| Formula | Symmetry | System | Theory | Work function [eV] |
|---|---|---|---|---|
| La2ZnSi | P2_1/m | (010)-oriented surface, 6.2 Å thick film | r²SCAN | 2.84 |